DFT results

Compound  Space group  System  Functional  Remark  Result
Ag4Cu5  P3m1  magnesium substitutional on silver (Mg_Ag) (site 2 of 4), dopant: Mg, 3.57%  mBEEF  -  mean density of states in a window of roughly ±0.4 eV centred on EF 0.286 states/eV per atom
Li4MgCdCo2N4  Pm  -  LDA  not the ground state  net magnetization 0.28 μB per atom
TiTa5C3  R3  -  r2SCAN  -  unit-cell edge length a 5.367 Å; lattice constant c 14.80 Å
ordered Mg0.5Zn0.5O  Pmc21  neutral oxygen vacancy (V_O) (site 2 of 2), 32-atom supercell, elemental reference states  r2SCAN  -  energy of formation 5.26 eV
V6GeSb  Pm-3  silicon substitutional on germanium (Si_Ge), 1 in every 4 substituted  AM05  -  mean density of states in a window of roughly ±0.4 eV centred on EF 1.141 states/eV per atom
CaFe2Si2  I4/mmm  germanium substitutional on silicon (Ge_Si), 1 in every 10 substituted  r2SCAN  -  substitution energy 0.16 eV
ordered Ge0.5Si3.5C  R3m  neutral carbon vacancy (V_C) (next to 3 Ge and 1 Si), calculated in a cell of 30 atoms  PBEsol  -  mean density of states in a window of roughly ±0.4 eV centred on EF 0.197 states/eV per atom
MnTiF6  R-3  -  GAM  -  calculated maximum gap around the Fermi energy 1.827 eV; calculated energy separation between the highest filled and lowest empty states 1.827 eV
Ti2NbVPt12  I4/mmm  -  mBEEF  doubtful: the cell isn't fully relaxed  mean density of states in a window of roughly ±0.4 eV centred on EF 0.655 states/eV per atom; spin polarization near the Fermi level 46.01 %; largest atomic spin magnetic moment 2.021 Bohr magnetons; enthalpy of mixing ΔH_mix from the P4/mmm end members TiVPt6 and TiNbPt6 -5.907 meV/atom
Cs2MnF5  P4/mmm  magnesium substitutional on manganese (Mg_Mn), 1 in every 4 substituted  HSE06  not the ground state  substitution energy -0.76 eV
Mo3Zn2N(001) slab  P4132  film thickness 10.1 Å  r2SCAN  -  specific surface energy 2.52 J m⁻²
NbMo3  Immm  -  HSE06  -  mean density of states in a window of roughly ±0.4 eV centred on EF 0.421 states/eV per atom